Calculations on epsilon-tantalum mononitride [P6/mmm] with DFT-PBE yield a magnetization M of 0.00 μ_B/atom. Calculations on Sr2Pt [Pca21] with DFT-PBE yield a magnetization M of 0.00 μ_B/atom. Calculations on monoclinic CrTlCl3 [C2/c] with r2SCAN+U+rVV10 yield a magnetization M of 0.00 μ_B/atom. With r2SCAN+U, we obtain for 2H-BaCoO3 [P63/mmc] (remark: the magnetic order is undecided) a magnetization M of 0.20 μ_B/atom. Calculations on LuHfHO3 [P-1] with DFT-r2SCAN yield a magnetization M of 0.00 μ_B/atom. With DFT-PBE, we obtain for cubic AlPtHfLi [F-43m] a magnetization M of 0.00 μ_B/atom. With DFT-PBE, we obtain for BaIrSi [P4/nmm] a magnetization M of 0.00 μ_B/atom. Calculations on monoclinic TaAlCa2O6 [P2_1/c] with DFT-HSE06 yield a magnetization M of 0.00 μ_B/atom. Calculations on orthorhombic Fe2PO4Cl [Fddd] with r2SCAN+U yield a magnetization M of 0.00 μ_B/atom. Calculations on monoclinic Bi4Cs2S7 [C2/m] with DFT-r2SCAN yield a magnetization M of 0.00 μ_B/atom. Calculations on cubic ZnMn2As4 [Fd-3m] with DFT-r2SCAN yield a magnetization M of 0.79 μ_B/atom. Calculations on triclinic Mn12NiCl21F5 [P1] with r2SCAN+U+rVV10 (remark: the magnetic order is undecided) yield a magnetization M of 1.59 μ_B/atom.